| Formula | Symmetry | System | Functional | Remark | Result |
|---|---|---|---|---|---|
| Ga4Cl7 | R-3m | at 4 GPa | rev-vdW-DF2 | - | directionally averaged hole effective mass (harmonic mean) 2.033 mₑ |
| Rb5LiS6 | Amm2 | - | r²SCAN | doubtful | directionally averaged hole effective mass (harmonic mean) 3.846 mₑ |
| Sc2InGaO6 | P-6m2 | - | GGA-PBEsol | - | directionally averaged hole effective mass (harmonic mean) 1.191 mₑ |
| SnSi5Ge6 | C2 | ε_[010] = +2%, uniaxial | GGA-PBEsol | - | directionally averaged hole effective mass (harmonic mean) 0.112 mₑ; total energy per atom referenced to zero strain 2.739 meV/atom; stress along the uniaxial loading direction (positive for tension) 2.013 GPa |